DFT results

amorphous SiO2 surface with 4.1 OH groups per nm², band of the Si-O stretch of OH bonded to Si (mixed with the bend of OH bonded to Si; motion of the slab's own bonds; the highest in wavenumber of 3 such; one mode per cell) at the reacting site after the step O-SiHCl2* + H2O → O-SiHCl(OH)* + HCl (earlier: SiHCl3 binds at O-H and loses Cl as HCl), 1.5 nm² cell / DFT-PBEsol (remark: not checked against measurements; one small patch, and a learned potential made the glass; the product may have lower forms; rough, from few k-points) / infrared intensity (per cell, summed over both in-plane directions) 110 km/mol
amorphous InGaZnO4, In atom (bonded to 5 O; to 6 O without the defect; 2.32 Å from the defect) at an O vacancy (charge +2; the missing O was bonded to 2 In and 2 Ga; nearest metals Ga at 2.2 Å, In at 2.3 Å, Ga at 2.3 Å, In at 2.7 Å and Zn at 3.0 Å) / DFT-r2SCAN (remark: not checked against measurements; a learned potential made the glass; includes a lasting rearrangement of the glass; without the cell's charged background, about 0.2 eV higher per unit of positive charge; with the core hole its sign may differ) / initial-state In 1s binding-energy shift (relative to its element's mean in the defect-free film) 0.41 eV / initial-state In 1s binding-energy shift (relative to the same atom without the defect) 0.38 eV
dissociation of adsorbed CH3C(O)2CHC(CH3)O into adsorbed acetylacetonate and adsorbed O on Mo(111), acac: acetylacetonate / r2SCAN+rVV10//rev-vdW-DF2 (remark: the same calculation in rev-vdW-DF2 missed its lab check) / activation barrier from the adsorbed reactant 0.41 eV
C [Fd-3m], substitutional magnesium, charge -1, spin 1/2, about C3v symmetry, nucleus: C with 4 C at 1.49 to 1.56 Å and 1 Mg at 2.55 Å, 1.49 Å from the atom with the most spin, mean of 3 alike / DD-PBE0 on HSE06 geometries / isotropic ¹³C hyperfine coupling a -17.3 MHz / axial ¹³C hyperfine coupling b (A∥ = a + 2b) 1.83 MHz / net spin on the atom (in its Voronoi cell) 0.004 electrons
Si(100)-(2×1) passivated with one H per dimer atom (two per dimer), etch step (*Si)SiF3 + H2O2(g) → *Si(OH) + SiF3(OH)(g) (H2O2 breaking the last Si-Si back bond; once the site has reacted with 2 HF), 1.18 nm² cell / rev-vdW-DF2//r2SCAN+rVV10 (remark: not checked against measurements) / adsorption energy before reaction (negative if bound) -0.30 eV / reaction energy (from the separated reactants to the separated products) -4.88 eV
amorphous Ga-Zn oxide (Ga:Zn = 1:2), Zn atom (neighbours O at 1.90, 1.92 and 1.93 Å; nearest metal Zn at 2.94 Å; 2.36 Å from the defect) at an O vacancy (charge +1; the missing O was bonded to 4 Zn; nearest metals Zn at 1.8 Å, Zn at 2.4 Å, Zn at 2.5 Å, Zn at 2.5 Å and Ga at 3.2 Å) / LAK on r2SCAN geometries (remark: a learned potential made the glass; this form is never the stable one in HSE06) / net s spin on the atom (in its PAW sphere) 0.005 electrons / net p spin on the atom (in its PAW sphere) 0.016 electrons / net d spin on the atom (in its PAW sphere) 0.017 electrons
Al(CH3)2Cl + TiI4 → Al(CH3)2ClI + TiI3 reaction with all species adsorbed on Al-terminated Al3Ti(110) / harmonic transition-state theory on rev-vdW-DF2 (remark: this method missed its lab check on barriers; an adsorbate has partly split; close to its periodic image, so may depend on the cell's size; only an estimate, as no saddle converged) / log10 of the forward rate constant in s⁻¹ (200 °C, per site at unit coverages) 9.5 / log10 of the forward rate constant in s⁻¹ (300 °C, per site at unit coverages) 9.9 / log10 of the forward rate constant in s⁻¹ (400 °C, per site at unit coverages) 10.2
wurtzite GaN doped with 16.7% Sc on the cation sites, (0001) film at +3% biaxial strain, one quasi-random Ga40Sc8N48 cell / DFT-r2SCAN (remark: the same calculation in r2SCAN+rVV10 missed its lab check) / optical permittivity perpendicular to c 5.80 / optical permittivity along c 5.83
CaRhIn [Pnma], r2SCAN structure, axes b < a < c / DFT-r2SCAN / mean Fermi velocity 5.87 ×10⁵ m/s
dissociation of adsorbed HCOOH into adsorbed CHOH and O on CO-precovered Rh(111) (6.0 CO per nm²), 1.01 nm² cell / r2SCAN+rVV10//rev-vdW-DF2 (remark: the same calculation in rev-vdW-DF2 missed its lab check on clean surfaces' barriers; the slab's lower magnetic state isn't used; the clean surface's value is doubtful) / energy of the transition state less that on the clean surface, both relative to the gas 0.02 eV
gas-phase dissociative electron attachment e⁻ + SiF2(NHMe) → SiF2⁻ + NHMe / ωB97M-V//ωB97X-D3(BJ) (remark: not checked against measurements) / thermochemical threshold energy at 0 K 1.89 eV
one Ta atom filling a single Co vacancy 2.1 Å beneath the Al/Co-terminated (110) facet of CoAl / rev-vdW-DF2 (remark: this method missed its lab check on pure metals) / substitution energy (Ta taken from solid Ta, Co returned to ferromagnetic solid Co) 1.35 eV
the gas-phase reaction GeCl2(NMe3) → GeCl2 + NMe3 / a collision-limit estimate on PBE0-D3(BJ) (remark: not checked against measurements) / log10 of an upper bound on the high-pressure rate constant in s⁻¹ (200 °C) 6.2 / log10 of an upper bound on the high-pressure rate constant in s⁻¹ (300 °C) 8.3 / log10 of an upper bound on the high-pressure rate constant in s⁻¹ (400 °C) 9.7
amorphous 1:4:1 indium-gallium-zinc oxide, Zn atom (bonded to 4 O; 3.35 Å from the defect) at interstitial H (charge -1; as a hydroxyl; nearest metals Ga at 2.4 Å, In at 2.4 Å, Ga at 2.6 Å, Ga at 2.7 Å and Ga at 3.3 Å) / LAK on r2SCAN geometries (remark: such values missed their lab check; a learned potential made the glass; metals trap two of the electrons, and in HSE06 such forms are almost never as stable as charge +1; includes a lasting rearrangement of the glass) / quadrupole coupling C_Q of ⁶⁷Zn 15.7 MHz
dissociative attachment process e + NbOBr → Br + NbO⁻ in the gas phase / CCSD(T)//ωB97X-D3(BJ) (remark: not checked against measurements; some of this molecule's thresholds have a large triples correction) / thermochemical threshold energy at 0 K 2.56 eV
a 6-atom Ta cluster on monolayer h-BN, unreacted with the surface / HSE06+D3(BJ)//r2SCAN+rVV10 (remark: the same calculation in r2SCAN+rVV10 missed its lab check) / energy of the heaped or upright form less the flat-lying form -1.86 eV